{"compound": "hydroxylated α-cristobalite SiO2(101) (single silanols, 4.9 OH/nm²)", "system": "band of the Mo-Cl stretch of Cl bonded to Mo (mixed with the skeletal bend at Mo bonded to Cl and three O; one mode per cell) at the reacting site after the step O-SiMe3* + MoO2Cl2 → O-MoO2Cl* + SiMe3Cl (earlier: SiMe3(NMe2) binds at O-H and loses NMe2 as HNMe2), 1.6 nm² surface cell", "method": "GGA-PBEsol", "remark": "such values missed their lab check in r2SCAN+rVV10; the product may have lower forms; less sure, as it couples to atoms that were held", "harmonic normal-mode frequency [cm^-1]": 428}